DFT results

[r2SCAN molecular dynamics] (100)-oriented Si0.5Ge0.5 (2×1 reconstruction, starting termination of one H per dimer atom, subsequent HF uptake of 3.3 nm⁻²), recoil ejection of F from the surface, PKA: outermost F with 1 F–Si bond to the surface, direction: outward normal, cell: 1.22 nm², temperature: 0 K (remark: not checked against measurements): estimated outward translational energy of the desorbed F atom after a recoil of 8.195 eV = 0.04 eV, estimated outward translational energy of the desorbed F atom after a recoil of 9.679 eV = 2.05 eV